Compound & System & Method & Vertical position of Mg above the clean surface's outermost atoms [Å] & Distance of Mg from the ideal lattice position [Å] & Shortest Mg–Si distance [Å] & Bader charge of the magnesium atom [e] & Largest shift in a host atom's position [Å] \\
\hline
Co/Si-terminated CoSi$_2$(110) with one outermost Co atom replaced by Mg & Mg relaxes off the site & rev-vdW-DF2 & 0.96 & 0.96 & 2.72 & 1.34 & 0.30 \\